Calculated properties

- rhombohedral GeSb2STe3 (R3m), Bi_Sb center (next to 6 Te), on 1 of 8 sublattice sites: DFT (LDA) (remark: doubtful: it includes the strain energy of another functional's geometry) ΔE_sub -0.17 eV
- trigonal GaB5P3As3 (P3m1), Pb_B center (site 3 of 5), on 1 of 15 sublattice sites: LAK (remark: doubtful: it includes the strain energy of another functional's geometry) ΔE_sub 3.75 eV
- orthorhombic Fe2Ni (Immm), Zn_Ni center, on 1 of 9 sublattice sites: PET-OMat-S (machine-learned potential) ΔE_sub 0.16 eV
- cubic Fe7Co (Im-3m), Ni_Co center, on 1 of 4 sublattice sites: MACE-MPA-0 (machine-learned potential) ΔE_sub 0.23 eV